{"compound": "tetragonal Ni2HgSi", "space_group": "P4/mmm", "method": "DFT-LDA", "density of states within about 0.2 eV of the Fermi level [states/eV per atom]": 0.354, "mean Fermi velocity [10⁵ m/s]": 6.065}
{"compound": "trigonal ZrTaNb2N4", "space_group": "P3m1", "system": "+2.4% equibiaxial strain in (0001)", "method": "DFT-LDA", "density of states within about 0.2 eV of the Fermi level [states/eV per atom]": 0.268, "energy relative to the unstrained cell [meV/atom]": 26.07, "mean in-plane stress, positive in tension [GPa]": 15.83}